Q: What does HISS give for SnAg2Ca3 (P4/mmm, tetragonal) (remark: doubtful)?
A: The Voigt–Reuss–Hill shear modulus is 20.06 GPa, the elastic stiffness coefficient c11 is 57.10 GPa, the elastic stiffness coefficient c12 is 20.86 GPa, the elastic stiffness coefficient c33 is 54.69 GPa, the Hill-averaged Poisson ratio is 0.267 and the aggregate compressional wave velocity VP is 3.683 km/s.